First-principles data

Task: estimate the dielectric-dependent range-separated hybrid r²SCAN result for Fe adatom on free-standing monolayer 2H-MoSe2 (remark: such values missed their lab check).
Answer: (+/0) CTL above the VBM 1.35 eV, (+/0) CTL below the CBM 1.09 eV and defect level ε(+1/0) with respect to the vacuum level -4.64 eV

Task: estimate the HSE06 result for the Pt_{Al} defect in cubic Ga7AlAs8 [F-43m] (alloy with ordered site occupancies) (remark: spin-orbit coupling matters here, and is left out; less sure for a partly filled d or f shell).
Answer: (+/0) CTL above the VBM 0.30 eV, (+/0) CTL below the CBM 1.18 eV, (0/−) CTL above the VBM 0.74 eV and (0/−) CTL below the CBM 0.74 eV

Task: estimate the PBEsol on r²SCAN geometries result for an extra Mn atom in amorphous HfO2 (mean over cells' lowest sites) (remark: not checked against measurements; a learned potential made the glass; this method may prefer other sites).
Answer: (4+/3+) CTL above the VBM 0.77 eV and (3+/2+) CTL above the VBM 1.61 eV

Q: What does DD-r²SCAN give for the Pd_{Ge} defect in alpha-germanium (net magnetization 1 μB (q = -1), 0 μB (q = -2)) (remark: the spin is unsure)?
A: The (−/2−) CTL above the VBM is 0.63 eV and the (−/2−) CTL below the CBM is 0.08 eV.

Task: estimate the DD-RSH-CAM result for the Pt_{Ga} defect in gallium(III) antimonide-I (remark: an unsure finite-size correction; spin-orbit coupling matters here, and is left out; less sure for a partly filled d or f shell).
Answer: (0/−) CTL above the VBM 0.34 eV and (0/−) CTL below the CBM 0.67 eV

Q: What does r²SCAN+rVV10 with HSE06 band edges give for the Ni_{Mo} defect in 2H-molybdenum(IV) telluride (remark: less sure for a partly filled d or f shell; this method missed its lab check)?
A: The (+/0) CTL above the VBM is 0.47 eV, the (+/0) CTL below the CBM is 0.72 eV, the (0/−) CTL above the VBM is 0.83 eV and the (0/−) CTL below the CBM is 0.36 eV.

Task: estimate the HSE06 result for Lu on Hf's site next to interstitial Li in monoclinic HfO2 [P21/c] (in its lowest form at each charge) (remark: not checked against measurements).
Answer: (+/0) CTL above the VBM 0.28 eV, shift per unit pressure of the (+1/0) defect level measured from the valence band edge, E_T − E_V -9 meV/GPa and d(E_C − E_T)/dp, +1/0 level 10 meV/GPa

Q: What does r²SCAN+rVV10 with HSE06 band edges give for the Si_{Mg} defect in cubic Mg3CdTe4 [P-43m] (alloy with ordered site occupancies) (remark: spin-orbit coupling matters here, and is left out; the host's gap may be too narrow)?
A: The (2+/+) CTL above the VBM is 1.21 eV, the (2+/+) CTL below the CBM is 1.55 eV, the (+/0) CTL above the VBM is 1.54 eV and the (+/0) CTL below the CBM is 1.21 eV.

Task: estimate the DD-r²SCAN result for a nearest-neighbor V_{N}–Hf_{Si} pair in β-trisilicon tetranitride (ground-state structure at each charge state q) (remark: not checked against measurements).
Answer: (0/−) CTL above the VBM 3.59 eV, shift per unit pressure of the (0/-1) defect level measured from the valence band edge, E_T − E_V 13 meV/GPa and d(E_C − E_T)/dp, 0/-1 level 1 meV/GPa

Task: estimate the DD-RSH-CAM result for In on Ti's site in rhombohedral BaTiO3 [R3m] (remark: set by a bond between the host's own atoms, which hardly bind the guest; this method missed its lab check).
Answer: (+/−) CTL above the VBM 1.25 eV and (+/−) CTL below the CBM 3.94 eV

Q: What does HISS give for a substitutional Mn impurity in carbon [Fd-3m] (net spin 1 μB at charge 0 and 0 μB at charge -1) (remark: this method missed its lab check)?
A: The (0/−) CTL above the VBM is 3.42 eV and the (0/−) CTL below the CBM is 2.60 eV.

Task: estimate the HSE06 result for the Br_{O} defect in cubic scandium(III) oxide [Ia-3] (remark: a charge may not be stable; the carriers may be the host's own; the host's gap may be too narrow; this method missed its lab check).
Answer: (3+/2+) CTL above the VBM 0.57 eV and (3+/2+) CTL below the CBM 5.15 eV